Computed values

Compound & Symmetry & Case & Method & Remark & Result \\
\hline
Na(H$_{3}$PO$_{4}$)(HSO$_{4}$) & P2$_{1}$ & - & r2SCAN+rVV10 and r2SCAN & - & peak center of the strongest Raman line 905 cm⁻¹; percent area of the most intense Raman band 15; Raman efficiency dS/dΩ of the most intense line 35 ×10⁻⁹ per cm per sr; Raman efficiency summed over all modes 240 ×10⁻⁹ per cm per sr; average electronic dielectric constant 2.28 \\
CuBe2GaS4 & I-42m & - & r²SCAN & - & band center of the strongest IR absorption 485 cm⁻¹; intensity of the strongest IR band 1947 km/mol; total IR intensity 3540 km/mol; highest polar longitudinal optical phonon frequency 609 cm⁻¹ \\
SrIn$_{2}$As$_{2}$ & P6$_{3}$/mmc & - & r2SCAN+rVV10 & - & average phonon frequency of the Sr atoms 113 cm⁻¹; average phonon frequency of the In atoms 114 cm⁻¹; average phonon frequency of the As atoms 154 cm⁻¹ \\
Ba$_{2}$OI$_{2}$ & Ibam & at T = 300 K & r2SCAN+rVV10 & - & lattice component of thermal conductivity (κ$_{l}$) 1.0 W m⁻¹ K⁻¹; lattice thermal conductivity κ$_{l}$ in the absence of isotopic disorder 1.0 W m⁻¹ K⁻¹; phonon thermal conductivity κ$_{ph}$ in grains of size 100 nm 0.85 W m⁻¹ K⁻¹; lattice thermal diffusivity 0.89 mm²/s; isochoric heat capacity per unit volume 1.12 MJ/(m³ K); heat-capacity-weighted phonon–phonon linewidth in per cent of frequency 3.4 \\
SrGeV$_{2}$O$_{8}$ & C2/c & at T = 300 K & r²SCAN & - & cubic anharmonic force as a percentage of the harmonic force at classical thermal displacements 14; four-phonon percentage of the total scattering rate of heat-carrying phonons 8; off-diagonal contribution to lattice thermal conductivity in percent 15 \\
Mn$_{2}$ZrGe$_{4}$O$_{12}$ & P4/nbm & - & r2SCAN+U & - & √⟨u_c²⟩ of Mn at 298 K 0.085 Å; rms vibrational amplitude of manganese in a direction perpendicular to c at 298 K 0.094 Å; √⟨u_c²⟩ of Zr at 298 K 0.061 Å; rms vibrational amplitude of zirconium in a direction perpendicular to c at 298 K 0.058 Å; √⟨u_c²⟩ of Ge at 298 K 0.063 Å; rms vibrational amplitude of germanium in a direction perpendicular to c at 298 K 0.065 Å \\
Li$_{3}$SrMnN$_{3}$ & R-3 & - & r2SCAN and HSE06 & - & highest polar longitudinal optical phonon frequency 835 cm⁻¹ \\
HfPdPtAu & I-4m2 & - & r²SCAN & - & plasma frequency 4.8 eV; Fermi velocity v$_{F}$ (rms) 0.72 ×10⁶ m/s; logarithmic average phonon frequency ω$_{log}$ 13 meV; α²F(ω)/ω-weighted RMS phonon energy 14 meV; λ⟨(ħω)²⟩ 33 meV²; median phonon energy weighted by α²F(ω)/ω 13 meV \\
Ba$_{3}$In$_{2}$P$_{4}$ & C2/c & - & r2SCAN+rVV10 & - & average phonon frequency of the Ba atoms 80 cm⁻¹; average phonon frequency of the In atoms 119 cm⁻¹; average phonon frequency of the P atoms 226 cm⁻¹ \\
HfZr$_{2}$Ni$_{4}$Sb$_{4}$ & I-42m & negative charge carriers (e⁻) & HSE06 + SOC & - & thermopower S with 1e+18 carriers/cm³ at 900 K -230 μV/K; thermopower S with 1e+19 carriers/cm³ at 900 K -467 μV/K; thermopower S with 1e+20 carriers/cm³ at 900 K -296 μV/K; thermopower S with 1e+21 carriers/cm³ at 900 K -124 μV/K \\
CsCl-type VRu & - & Ru 3d core electrons, reference: ruthenium, in space group 194 & r²SCAN & - & core-level binding energy referenced to the Fermi level 280.09 eV; ΔBE 0.09 eV; initial-state term of the binding energy shift ΔE$_{B}$ 0.18 eV; BE shift due to core-hole screening -0.09 eV \\
alpha-V2O5 & Pmmn & at 300 K & r2SCAN+rVV10 & - & median v$_{g}$ of heat-carrying phonons along the κ$_{max}$ direction 3.1 km s⁻¹; κ-weighted median phonon lifetime for transport along the most conductive direction 5.0 ps \\
BaAl2Ge2 & Pnma & - & r2SCAN + SOC & The undoped crystal's own electrons and holes change the coefficient by 10 μV/K or more up to 10²⁰ per cm³ at 300 K, up to 10²⁰ at 600 K and up to 10²⁰ at 900 K, and the second set's often at heavier doping and lower temperature too. Those values, of which some even have their sign reversed, hang on the overlap, and on giving electrons and holes the same relaxation time. r2SCAN can close a real gap. HSE06 gives these bands no gap & undoped electrical conductivity over relaxation time at room temperature 10 ×10¹⁸ per Ω m s; undoped electrical conductivity over relaxation time at 600 K 13 ×10¹⁸ per Ω m s; undoped electrical conductivity over relaxation time at 900 K 18 ×10¹⁸ per Ω m s \\
YAlWO$_{6}$ & P-31c & negative charge carriers (e⁻) & HSE06 + SOC & - & thermopower S with 1e+18 carriers/cm³ at 900 K -720 μV/K; thermopower S with 1e+19 carriers/cm³ at 900 K -522 μV/K; thermopower S with 1e+20 carriers/cm³ at 900 K -327 μV/K; thermopower S with 1e+21 carriers/cm³ at 900 K -153 μV/K \\
Mn$_{3}$Cr$_{2}$Si$_{3}$O$_{12}$ garnet & - & - & r2SCAN+U & - & high-frequency edge of the phonon DOS 1013 cm⁻¹; phonon band centre 443 cm⁻¹; Debye temp. (from avg. phonon frequency) 849 K; widest gap in the phonon density of states 170 cm⁻¹; phonon zero-point energy E$_{ZP}$ 82.3 meV/atom; specific heat at constant volume at 298 K 0.630 J/(g K) \\
YWN$_{3}$ & Pmc2$_{1}$ & - & r²SCAN & - & highest polar longitudinal optical phonon frequency 982 cm⁻¹ \\
Ag$_{2}$HgGeTe$_{2}$S$_{2}$ & C2 & - & r2SCAN+rVV10 & - & atomic volume 26.4 A^3/atom \\
RuPS & P2$_{1}$/c & negative charge carriers (e⁻) & r2SCAN + SOC & The undoped crystal's own electrons and holes change the coefficient by 10 μV/K or more up to 10¹⁸ per cm³ at 600 K and up to 10¹⁹ at 900 K, and the second set's often at heavier doping and lower temperature too. Those values, of which some even have their sign reversed, hang on the gap, and on giving electrons and holes the same relaxation time. r2SCAN usually makes a gap too narrow. HSE06 gives these bands a gap of 1.23 eV & thermopower S with 1e+18 carriers/cm³ at 600 K -565 μV/K; thermopower S with 1e+19 carriers/cm³ at 600 K -502 μV/K; thermopower S with 1e+20 carriers/cm³ at 600 K -308 μV/K; thermopower S with 1e+21 carriers/cm³ at 600 K -133 μV/K \\
Mg$_{2}$ZnN$_{2}$ & C2/m & - & HSE06 & - & optical dielectric constant 4.92; refractive index n 2.22; birefringence 0.320; reflectance R (hν < E$_{g}$) 0.143; clamped-ion polarisability 8.97 Å³ per formula unit \\
Tl$_{2}$SnCl$_{6}$ (thallium hexachlorostannate) & Fm-3m & - & r2SCAN and r2SCAN+rVV10 & - & highest polar longitudinal optical phonon frequency 332 cm⁻¹ \\
Y4SnTe4 & C2/m & - & r2SCAN + SOC & The undoped crystal's own electrons and holes change the coefficient by 10 μV/K or more up to 10²⁰ per cm³ at 300 K, up to 10²⁰ at 600 K and up to 10²⁰ at 900 K, and the second set's often at heavier doping and lower temperature too. Those values, of which some even have their sign reversed, hang on the overlap, and on giving electrons and holes the same relaxation time. r2SCAN can close a real gap. HSE06 gives these bands no gap & undoped Seebeck coefficient at room temperature -33 μV/K; undoped Seebeck coefficient at 600 K -46 μV/K; undoped Seebeck coefficient at 900 K -51 μV/K \\
betaII-lithium zinc silicate & - & - & r²SCAN & signs depend on the cell's orientation & second-order NLO tensor element d$_{33}$ 0.72 pm/V; second-order NLO tensor element d$_{32}$ -0.28 pm/V; second-order NLO tensor element d$_{31}$ -0.02 pm/V \\
CuTiF6 & P-1 & - & r²SCAN & - & F$_{vib}$ including zero-point energy at 50 K 54 meV/atom; F$_{vib}$ including zero-point energy at 100 K 52 meV/atom; F$_{vib}$ including zero-point energy at 200 K 40 meV/atom; F$_{vib}$ including zero-point energy at 298 K 19 meV/atom; F$_{vib}$ including zero-point energy at 600 K -83 meV/atom; F$_{vib}$ including zero-point energy at 1000 K -275 meV/atom \\
Sr$_{2}$GaSiP & P2$_{1}$/m & at T = 600 K & r2SCAN+rVV10 & - & median v$_{g}$ of heat-carrying phonons along the κ$_{max}$ direction 1.9 km s⁻¹; κ-weighted median phonon lifetime for transport along the most conductive direction 4.0 ps \\
CuBS$_{2}$ & P2$_{1}$ & - & r²SCAN & - & E$_{form}$ -0.38 eV/atom \\
Gd$_{3}$OsO$_{7}$ & Amm2 & - & r2SCAN and HSE06 & - & 11 component of the elastic stiffness tensor in Voigt notation 304 GPa; 12 component of the elastic stiffness tensor in Voigt notation 125 GPa; 13 component of the elastic stiffness tensor in Voigt notation 75.8 GPa; 22 component of the elastic stiffness tensor in Voigt notation 278 GPa; 23 component of the elastic stiffness tensor in Voigt notation 86.9 GPa; 33 component of the elastic stiffness tensor in Voigt notation 109 GPa \\
C$_{6}$H$_{8}$Cl$_{2}$N$_{2}$O$_{2}$Zn & Pc & positive charge carriers (holes) & HSE06 + SOC & The holes are so heavy that they may hop rather than move in bands, which the calculation assumes & thermopower S with 1e+18 carriers/cm³ at 600 K 770 μV/K; thermopower S with 1e+19 carriers/cm³ at 600 K 571 μV/K; thermopower S with 1e+20 carriers/cm³ at 600 K 372 μV/K; thermopower S with 1e+21 carriers/cm³ at 600 K 167 μV/K \\
NiMnSe$_{2}$ & P-3m1 & - & r²SCAN & - & √⟨u_c²⟩ of Ni at 298 K 0.099 Å; rms vibrational amplitude of nickel in a direction perpendicular to c at 298 K 0.093 Å; √⟨u_c²⟩ of Mn at 298 K 0.097 Å; rms vibrational amplitude of manganese in a direction perpendicular to c at 298 K 0.107 Å; √⟨u_c²⟩ of Se at 298 K 0.091 Å; rms vibrational amplitude of selenium in a direction perpendicular to c at 298 K 0.085 Å \\
RuSi$_{4}$P$_{4}$ & P1 & - & r2SCAN + SOC & - & intrinsic conductivity normalised by the scattering time τ along the axis of highest σ at 900 K 0.00068 ×10¹⁸ per Ω m s; second-largest principal value of intrinsic σ/τ at 900 K 0.00036 ×10¹⁸ per Ω m s; undoped σ/τ along the least conducting axis at 900 K 0.00026 ×10¹⁸ per Ω m s \\
HfZrO$_{4}$ (HZO) & P-4m2 & - & r²SCAN & - & electron-phonon contribution to the band gap temperature coefficient at room temperature (fixed lattice) -0.45 meV/K; constant-volume zero-point band-gap renormalisation -435 meV; fixed-lattice el-ph ΔE$_{g}$(300 K) including ZPR -498 meV \\
SrCa3Si2 & Pmc21 & electrons & r2SCAN + SOC & The undoped crystal's own electrons and holes change the coefficient by 10 μV/K or more up to 10¹⁹ per cm³ at 900 K, and the second set's often at heavier doping and lower temperature too. Those values hang on the gap, and on giving electrons and holes the same relaxation time. r2SCAN usually makes a gap too narrow. HSE06 gives these bands a gap of 0.81 eV & thermopower S with 1e+18 carriers/cm³ at 600 K -463 μV/K; thermopower S with 1e+19 carriers/cm³ at 600 K -277 μV/K; thermopower S with 1e+20 carriers/cm³ at 600 K -132 μV/K; thermopower S with 1e+21 carriers/cm³ at 600 K -78 μV/K \\
Ru2SeS3 & P21 & - & r2SCAN + SOC & The undoped crystal's own electrons and holes change the coefficient by 10 μV/K or more up to 10¹⁸ per cm³ at 600 K and up to 10²⁰ at 900 K, and the second set's often at heavier doping and lower temperature too. Those values, of which some even have their sign reversed, hang on the gap, and on giving electrons and holes the same relaxation time. r2SCAN usually makes a gap too narrow. HSE06 gives these bands a gap of 1.45 eV & thermopower of the undoped material at 600 K assuming DOS-proportional scattering -542 μV/K; thermopower of the undoped material at 900 K assuming DOS-proportional scattering -344 μV/K \\